Rh3NiGa2 (space group P4/mmm) | HSE | electronic density of states near the Fermi level (within about 0.4 eV): 0.299 states/eV per atom | spin polarization near EF: -49.97 % | largest atomic spin magnetic moment: 1.265 μB
Ga8N7P (space group Cm), neutral Ga vacancy (site 5 of 6), 32-atom cell, from the pure elements | HSE (remark: doubtful: it includes the strain energy of another functional's geometry) | defect formation energy: 6.86 eV
tetragonal NbNiAl2 (space group P4/mmm) | r²SCAN | cell volume per atom: 14.1 Å^3/atom
monoclinic Mg2Cd4S5Se (space group Cm), point defect Mn_Cd (site 2 of 4), 1 out of 12 | r²SCAN+rVV10 | total spin magnetic moment of the cell: 5 μB | largest atomic spin magnetic moment: 4.391 μB
orthorhombic HgZn2S3 (space group Pmm2), point defect V_Zn^{×} (site 2 of 3), cell size N_atoms = 48 | r²SCAN | average outward relaxation of the first-neighbor shell around the defect: -0.040 Å | largest displacement of a host atom: 0.147 Å
rhombohedral Ca3Sb2S4Te2 (space group R-3m), point defect As_S (next to 3 Ca and 3 Sb), 1 out of 16 | r²SCAN+D3(BJ) (remark: doubtful) | unit-cell parameter c: 60.05 Å
CdSnCl6 (space group R-3) | HSE | computed largest eigenvalue gap in the neighborhood of the Fermi level: 3.282 eV | computed energy of the lowest unoccupied state relative to the highest occupied state: 3.282 eV
Sc3RuPt2 (space group P4/mmm), (110) surface, 7.0 Å film | HSE | computed band gap: 0.00 eV
orthorhombic ordered Cd0.5Zn0.5Se0.5Te0.5 (space group I2_12_12_1) | HSE | computed largest eigenvalue gap in the neighborhood of the Fermi level: 1.704 eV | computed energy of the lowest unoccupied state relative to the highest occupied state: 1.704 eV
triclinic BaCu2GeS3Se (space group P1), point defect V_S^{×} (site 3 of 3), 32-atom supercell, elemental reference states | HSE (remark: doubtful: it includes the strain energy of another functional's geometry) | defect formation energy: 1.69 eV
rhombohedral YAuO2 (space group R-3m) | r²SCAN | reciprocal of the direction-averaged inverse hole effective mass: 0.583 m0
monoclinic Ir2CoGe4 (1 1 0) surface (space group C2/m), 9.8 Å slab | LDA | electronic density of states near the Fermi level (within about 0.2 eV): 0.610 states/eV per atom